Computed values

Task: estimate the GGA-PBEsol result for Zn12W (space group Im-3) (remark: without LO-TO splitting).
Answer: highest phonon wavenumber at q = 0 (without LO–TO splitting) 203 cm-1

Q: What does GGA-PBEsol give for La8P2Te4SeS (space group C2/m) (remark: without LO-TO splitting)?
A: The highest phonon wavenumber at q = 0 (without LO–TO splitting) is 265 cm-1.

Task: estimate the GGA-PBEsol result for strontium hafnium selenide (space group I4/mcm) (remark: without LO-TO splitting).
Answer: highest phonon wavenumber at q = 0 (without LO–TO splitting) 260 cm-1

Task: estimate the r²SCAN result for vacancy-ordered double perovskite Rb2PtCl6 (space group Fm-3m) (-0.5% biaxial strain in the (001) plane) (remark: without LO-TO splitting).
Answer: highest phonon wavenumber at q = 0 (without LO–TO splitting) 339 cm-1